First-principles data

Crystal & Space group & Case & Theory & Remark & Result \\
\hline
HfGeO4 & P21212 & - & LDA & doubtful: it includes the strain energy of another functional's geometry & formation energy per atom -2.90 eV/atom \\
Fe5Si(110) slab & No. 123 & 7.9 Å slab & r²SCAN & - & density of states within about 0.2 eV of the Fermi energy 0.657 states/eV per atom; spin polarization near the Fermi level -40.77 %; largest single-site spin moment (m_max) 3.006 μB \\
RbAuS2O8 & No. 2 & neutral hydrogen interstitial defect, periodic cell with 36 atoms & HSE & - & largest atomic shift in the host crystal 0.332 Å \\
YbCoIn5 & No. 123 & neutral indium vacancy (11-fold site), 28-atom supercell, referenced to the pure elements & HSE & doubtful: it includes the strain energy of another functional's geometry & ΔEf 1.32 eV \\
MoO2Cl2 & No. 9 & neutral chlorine vacancy (site 2 of 2), 30-atom supercell, referenced to the pure elements & rVV10 & - & ΔEf 1.86 eV \\
MoP2(100) slab & No. 36 & 9.4 Å slab & HSE & - & E_vac − EF 4.17 eV \\
Cd4HgS4Se & Imm2 & (010) surface, 8.3 Å film & optB88-vdW & - & VBM depth below vacuum 5.76 eV \\
KMgBi & P4/nmm & neutral Mg vacancy, 24-atom cell & GGA-PBEsol & doubtful & total spin magnetic moment of the cell 0.220 μB; largest single-site spin moment (m_max) 0.026 μB \\
Mg2OS & No. 59 & arsenic-on-sulfur substitution, substituted fraction x = 1/8 & PBEsol+D3(BJ) & doubtful: it includes the strain energy of another functional's geometry & substitution energy 3.57 eV \\
Ti2VGe2 & P4/mbm & (101) surface, 9.3 Å film & PET-OMat-S (machine-learned potential) & - & surface formation energy 1.98 J/m2 \\
RhAu2Bi4 & No. 12 & neutral bismuth vacancy (site 1 of 3), 28-atom supercell, referenced to the pure elements & LDA & doubtful: it includes the strain energy of another functional's geometry & ΔEf 2.15 eV \\
InGa5AsSb5 & No. 3 & neutral gallium vacancy (site 2 of 3), 24-atom supercell, referenced to the pure elements & GGA-PBEsol & doubtful: the k-mesh, or the interpolation on it, may be too coarse & ΔEf 1.83 eV \\